- F dopant at the O site of amorphous In-Zn-O with cation ratio In:Zn = 1:3, at an O site with original bond lengths of 1.95, 1.98 and 2.01 Å (Zn–O) and 2.22 Å (In–O): HISS (remark: a learned potential made the glass; not checked against measurements; one site in one model) reaction energy for filling the oxygen vacancy with ½F2 (charge state 0 → +1, Fermi level at the CBM, negative if favorable) -4.49 eV, reaction energy for filling the oxygen vacancy with ½F2 (charge state +2 → +1, Fermi level at the CBM, negative if favorable) -6.20 eV
- gas-phase DEA reaction ClOF + e⁻ → ClO + F⁻: CCSD(T)//ωB97X-D3(BJ) (remark: not checked against measurements) thermodynamic threshold energy at 0 K -1.80 eV
- the gas-phase dissociation MoO2(OH)2⁺ → MoO(OH)2 + O⁺: ωB97M-V//ωB97X-D3(BJ) (remark: not checked against measurements; a ground state's spin is unsure) 0 K dissociation energy 9.24 eV
- polar orthorhombic (Pca2_1) Hf0.5Zr0.5O2, Y on 6.25% of cation sites, Sc on 6.25% of cation sites, compensating O vacancies on 3.12% of O sites, zero pressure, single Hf14Zr14Y2Sc2O62 SQS realization, uniform (no nucleation or domain walls) switching through the tetragonal phase: HSE06 on r²SCAN+rVV10 geometries (remark: the polar phase is strongly distorted) theoretical energy gap (at the transition state) 5.38 eV
- the reaction SiH2Br* → SiH2* + Br* on Mo/Si-terminated tetragonal MoSi2(110): r²SCAN+rVV10//rev-vdW-DF2 (remark: the same calculation in rev-vdW-DF2 missed its lab check) transition-state energy relative to the adsorbed reactant 0.15 eV
- reaction of adsorbed Al(C2H5)3F with adsorbed TiF3 to give adsorbed Al(C2H5)2F and adsorbed Ti(C2H5)F3 on Al-terminated γ-TiAl(110): optB88-vdW//rev-vdW-DF2 (remark: the same calculation in rev-vdW-DF2 missed its lab check; a lower minimum lies just before the saddle) activation energy relative to the separately adsorbed reactants 0.66 eV
- AlCl overlayer on Mo(110), slab cell with a surface area of 1.12 nm²: rev-vdW-DF2 (remark: not checked against measurements; lies above a mixture of thinner and denser layers in rev-vdW-DF2) average E_ads at 3.6 adsorbates/nm², negative for exothermic adsorption -2.88 eV
- gaseous GaH(AsH3), name: (arsine)hydridogallium: ωB97M-V without VV10//ωB97X-D3(BJ) (remark: not checked against measurements) α_iso (static, electronic) 11.9 Å³
- α-quartz SiO2 (P3_221), nearest-neighbor F_i–B_Si pair, charge -1, spin 1/2, about C1 symmetry, nucleus: B with 3 O at 1.36 to 1.37 Å, part of the defect, 3.24 Å from the atom with the most spin: DFT-HSE06 (remark: in a test radical the isotropic part was over 25% off the all-electron value) ¹¹B Fermi contact term A_iso -0.09 MHz, ¹¹B anisotropic hyperfine constant b (A∥ = a + 2b) 0.51 MHz
- Si(100)-(2×1), with one OH and one H on each dimer, and every OH on the same side of the row, then modified (OH replaced by Cl: 2.5 per nm²), recoil ejection of Cl from the surface, kick along the outward normal to the Cl atom, which has 1 Cl-Si bond to the surface and lies 0.16 Å below the highest atom, 1.18 nm² cell at 0 K: DFT-r2SCAN (remark: on a coarse k-mesh that may miss the band edges) theoretical bandgap (Eg) of the slab model before recoil momentum is imparted 1.62 eV
- intermediate of the gas-phase silylation WH2Cp2 + SiH4 → WH2(SiH3)Cp + CpH, singlet state, reacting bonds present: old W–C and new W–Si only: PBE0-D3(BJ)//ωB97X-D3(BJ) (remark: not checked against measurements; strong spin-orbit coupling is left out) H(298 K) − ΣH(free reactants, 298 K) 79.4 kJ mol⁻¹
- one added water molecule (whole or as two hydroxyls) in amorphous In-Ga-Zn oxide (In:Ga:Zn = 2:1:1), at a site beside a void where it rests at charge 0 as two hydroxyls, with O bonded to In at 2.15 Å, In at 2.18 Å, In at 2.45 Å, and O bonded to Zn at 1.95 Å, In at 2.11 Å, Fermi level at the conduction band minimum, against water vapour: HISS (remark: a learned potential made the glass; not checked against measurements, and a related check on crystals missed; without dispersion; one site in one model) ΔEf (charge 0) -0.78 eV
- LaCl3(10-10) surface, reaction La* + 3 Cl* + 2 PMe3(g) → La vacancy + LaCl3(PMe3)2(g) at a top La atom (originally bonded to 8 Cl), 1.96 nm² slab cell: r²SCAN+rVV10 (remark: not checked against measurements) ΔE_rxn per atom removed (overall reaction) 2.69 eV
- the aqueous equilibrium [WO(O2)2(H2O)2] ⇌ [WO(O2)2(OH)(H2O)]⁻ + H⁺, ligand, in any protonation state: peroxide: LC-ωPBE-D3(BJ)/SMD//B3LYP-D4 with no outer waters and a literature proton hydration energy (remark: the same calculation in ωB97M-V/SMD missed its lab check; the method's mean absolute error on like measurements is 4.1 log units) acid dissociation exponent at 25 °C -2.7
- silver replacing aluminum at a Σ5 (310)[001] symmetrical tilt boundary in CsCl-structured RuAl, solute coverage 3.55 atoms/nm²: DFT-r2SCAN shortest Ag-Al contact 2.41 angstrom, shortest Ag-Ru contact 2.73 angstrom, minimum Ag-Ag internuclear distance 2.98 angstrom, q_Bader(Ag solute) -0.50 e, additional expansion perpendicular to the boundary plane vs. the clean boundary 0.05 angstrom
- a-InGaZnO4 (low density, 5.24 g/cc), Ga atom (bonded to 4 O; 3.41 Å from the defect) at interstitial H (charge -1; as a hydroxyl; nearest metals Zn at 2.5 Å, In at 2.7 Å, In at 2.7 Å, Zn at 3.1 Å and In at 3.3 Å): DFT-r2SCAN (remark: not checked against measurements; a learned potential made the glass; it may ionize in a larger cell; metals trap two of the electrons, and in HSE06 such forms are almost never as stable as charge +1; includes a lasting rearrangement of the glass; without the cell's charged background, about 0.2 eV higher per unit of positive charge; with the core hole its sign may differ) initial-state ΔBE(Ga 1s) vs. the Ga mean in the defect-free film 0.13 eV, Ga 1s binding energy shift without final-state effects, relative to the same atom in the absence of the defect 0.03 eV
- (001) face of germanium (2×1 structure, rest of the surface covered with H), band of the symmetric Ge-H stretch of GeH3 bonded to Ge (one mode per cell) at the reacting site before the step GeH3* → GeH* + H2(g) (at the two atoms of one dimer (Ge-GeH3 and Ge-H)), 2.6 nm² per periodic cell: r²SCAN+rVV10 average length of the stretching bonds 1.530 angstrom, bond-parallel Cartesian force constant k∥ between the two bonded atoms 15.7 eV/Å²
- silicon at the Σ5 [001](210) symmetrical tilt grain boundary in fcc iridium, replacing Ir, 6.05 solute atoms per nm²: r²SCAN + Landauer transport (remark: this method missed its lab check on pure metals' clean boundaries; the solute changed the boundary's structure; may not be converged) solute-induced increase in specific grain boundary resistance 0.488 fΩ m², area-normalized resistance 0.944 fΩ m², electron reflection coefficient R (mean) 65.9 %, Landauer conductance divided by cross-sectional area 0.6987 ×10¹⁵ S/m²
- RuF + Cl channel of gas-phase RuFCl dissociation: ωB97M-V//ωB97X-D3(BJ) (remark: not checked against measurements) bond dissociation energy at 0 K 4.11 eV
- amorphous In-Ga-Zn-O (In:Ga:Zn = 1:4:1), O atom (bonded to 2 In and 2 Ga; 3.42 Å from the defect) at an O vacancy (charge 0; the missing O was bonded to 1 In and 2 Ga; nearest metals Ga at 1.6 Å, Ga at 1.7 Å, In at 2.0 Å, Ga at 3.0 Å and Ga at 3.3 Å): DFT-r2SCAN (remark: such values missed their lab check; a learned potential made the glass; the sign means little, as η is near 1) ¹⁷O NMR quadrupolar coupling parameter C_Q 2.31 MHz, ηQ 0.94
- the gas-phase ion-pair formation e⁻ + SiCl3I → SiCl3⁺ + I⁻ + e⁻: B2GP-PLYP-D3(BJ)//ωB97X-D3(BJ) (remark: not checked against measurements) thermodynamic threshold energy at 0 K 7.99 eV
- orthorhombic antipolar HfO2 (space group No. 61, Pbca) containing scandium on 6.25% and niobium on 6.25% of its cation sites, fully relaxed, single Hf28Sc2Nb2O64 SQS: DFT (LDA) (remark: not checked against measurements) shortest lattice parameter of the pseudocubic cell 4.936 angstrom, second-longest pseudocubic lattice parameter 4.992 angstrom, pseudocubic long-axis length 5.166 angstrom
- W native oxide, modeled as a-WO3 with 4.1 OH/nm², reaction butanal → butanal* (bound by its C and its O), 1.46 nm² supercell, gas pressure 10 Pa: transition-state theory on rev-vdW-DF2//r²SCAN+rVV10 (remark: this method missed its lab check on sticking probabilities; a higher saddle may lie on the way; an unconfirmed saddle; from a constrained structure, not a true saddle; one patch of a glass that a learned potential made; with estimated vibrations) common logarithm of the forward reaction rate coefficient (per second, from the adsorbed state) at 250 °C 1.8
- CoAl (Pm-3m), free-standing 0.41 nm thick (111) film, 5 atomic layers, both faces Al-terminated: DFT-PBEsol (remark: not checked against measurements) per-atom excess energy E_exc vs. bulk (0 K, extra atoms vs. Al metal) 0.721 eV per atom, nominal-area surface energy γ (0 K, excess atoms at the chemical potential of bulk Al metal) 2.09 J/m^2